Computed values

formula  case  functional  remark  work of adhesion (between the lower Ru and the upper Ni5Al3) [J/m²]
hcp Ru(0001) / AlNi-terminated Cmmm Ni5Al3(001) junction  bottom-up sequence, lattice matching 15:4 (surface cells), largest strain 2.7%, in-plane rotation of close-packed rows 14° per successive crystal  r2SCAN  this method missed its lab check; an idealized interface; it has moments that may be an artifact  4.09